GW (G0W0@PBE) run on zincblende beryllium selenide, +2.4% uniaxial strain along [110] finished: calculated direct band gap = 5.595 eV; vs experiment: unstrained BeSe (zincblende, F-43m): smallest direct gap 5.5 eV (direct gap at zone centre)